DFT results

HSE gives MnIr3Al2 (space group P-3m1) a density of states within about 0.2 eV of the Fermi level of 0.178 states/eV per atom, a spin polarisation near the Fermi level of 38.87 % and a largest spin moment on one atom of 4.059 μB. rVV10 gives C8H8N2O2 (space group C2/c) (at 1.5 GPa) a lowest optical phonon at the zone centre (negative if imaginary) of 80.88 cm⁻¹. r²SCAN gives Hf3VNi4 (space group P4/mmm) (remark: doubtful) an orbital moment of the most magnetic element of 0.013 μB. r²SCAN gives CoPdHf3Si4 (space group Cm) a formation energy of -0.72 eV per atom.